{"formula": "CCCHCCC* dissociation into CCHCC* and C2* on the Al/Ir-terminated IrAl(110) surface", "xc": "RPBE//rev-vdW-DF2", "transition-state energy relative to the adsorbed reactant [eV]": 1.60}
{"formula": "a single Cu adatom on one layer of pseudomorphic Pd on W(110)", "xc": "r2SCAN+rVV10", "remark": "this method missed its lab check on metal adatoms; the added element's arrangement is assumed", "adsorption energy referenced to the isolated gas-phase atom (negative if bound) [eV]": -3.188}
{"formula": "L21 Cu2TiIn", "case": "structure optimized with r2SCAN", "xc": "r2SCAN + Boltzmann transport with a constant mean free path", "remark": "not checked against measurements", "orbital magnetoresistance with the field perpendicular to the current (three-axis average, field × mean free path = 100 T nm) [%]": 0.18, "orbital magnetoresistance with the field perpendicular to the current (three-axis average, field × mean free path = 1000 T nm) [%]": 9.9, "orbital Δρ/ρ (B ∥ I, three-axis average, Bℓ = 100 T nm) [%]": 0.26, "orbital Δρ/ρ (B ∥ I, three-axis average, Bℓ = 1000 T nm) [%]": 14}
{"formula": "isolated slab with 3 metal-atom layers built from bulk Fm-3m ZrO2 in the (111) orientation", "case": "pristine surface, fixed symmetry", "xc": "r2SCAN+rVV10", "remark": "not checked against measurements; keeps its phase only while its symmetry is held", "cation-plane spacing d(1–2), numbered from the outermost plane, mean of top and bottom [angstrom]": 2.897}
{"formula": "monoclinic HfO2(001) film with Ti3AlC(001) top and bottom electrodes", "case": "Ti atom (bonded to 2 O at 2.11 to 2.48 Å and 3 Al at 2.75 to 3.00 Å; bonded to the added O; in the electrode's outer plane) at O on C's site (2.1 Å into the electrode from the electrode's outer plane) in a stack", "xc": "LAK ΔSCF on r2SCAN geometries", "remark": "atoms' shifts narrowly missed their lab check; one small model of the interface; the stack's own moments are left out", "ΔBE (Ti 2p, same atom, with defect minus without) [eV]": -0.23}
{"formula": "bare Ru(0001) surface", "case": "inhibitor layer of methoxytrimethylsilane (bound by SiMe3(OMe) → SiC4H11O* + ½ H2), 1.57 nm² surface unit cell", "xc": "RPBE//r2SCAN+rVV10", "remark": "r2SCAN+rVV10 missed its lab check on layers' densities and losses; a molecule has in effect broken", "incremental reaction energy per molecule from 0.6 to 1.3 molecules per nm² [eV]": 0.65, "incremental reaction energy per molecule from 1.3 to 1.9 molecules per nm² [eV]": 0.81, "incremental reaction energy per molecule from 1.9 to 2.5 molecules per nm² [eV]": 1.57, "incremental reaction energy per molecule from 2.5 to 3.2 molecules per nm² [eV]": 3.31}
{"formula": "transition state of the gas-phase ligand exchange WCl6 + SiH3N(CH3)2 → W(N(CH3)2)Cl5 + SiH3Cl", "case": "on the singlet surface", "xc": "ωB97X-D3(BJ)", "distance between the W and Cl atoms of the bond being broken [angstrom]": 2.69, "Mayer bond order for the W-Cl bond being cleaved": 0.47, "distance between the Si and N atoms of the bond being broken [angstrom]": 2.28, "Mayer bond order for the Si-N bond being cleaved": 0.34, "d(W–N) of the forming bond [angstrom]": 2.16, "Mayer bond index for the forming W-N bond": 0.73}
{"formula": "elementary step Si2H6* → SiH3SiH2* + H* on Cl-covered Rh(111) with 4.0 preadsorbed Cl atoms per nm²", "case": "1.01 nm² surface supercell", "xc": "RPBE//rev-vdW-DF2", "remark": "it may split as it lands; the saddle is mainly another motion than the bond's breaking; the reactant is unbound in this method, so this means little", "transition-state energy relative to the adsorbed reactant [eV]": 0.09}
{"formula": "Pt adatom on a free-standing 1T-ZrS2 monolayer with a nearest-neighbour S divacancy across the layer, one vacancy in the top and one in the bottom face", "xc": "r2SCAN+rVV10", "remark": "not checked against measurements; the empty opening is metastable; assumes that the spin changes freely; leaving the opening costs more", "through-plane migration barrier across the sheet from the landing site [eV]": 1.17}
{"formula": "alpha-quartz silicon(IV) oxide", "sg": "P3_221", "case": "interstitial Hf, most stable configuration on the diffusion path", "xc": "GGA-PBEsol", "remark": "depends on the cell's size; a rival form or path lies close; not checked against measurements", "relaxation volume in charge state +4 with the Fermi level at the valence band maximum [Å³]": -29.9, "relaxation volume of the defect with charge +4, electron chemical potential at the CBM [Å³]": 20.1}
{"formula": "amorphous InGaZnO4 (cooled at 270 K/ps)", "case": "In atom (bonded to 5 O at 2.00 to 2.48 Å), defect-free, quenched sample 6", "xc": "LAK on r2SCAN geometries", "remark": "such values missed their lab check, which had only other elements; a learned potential made the glass", "¹¹⁵In C_Q [MHz]": 361}
{"formula": "amorphous In-Zn-O (In:Zn = 5:1) containing one interstitial O2 molecule", "case": "vs. gas-phase O2, Fermi level set to the CB edge, site by a void, relaxed structure for q = 0: triplet O2, zero metal coordination on each O", "xc": "r²SCAN", "remark": "a learned potential made the glass; not checked against measurements, and a related check on crystals missed; without dispersion; one site in one model; in a larger cell the conduction band may take its electrons; includes a lasting rearrangement of the glass", "E_form, charge state -2 [eV]": 0.64}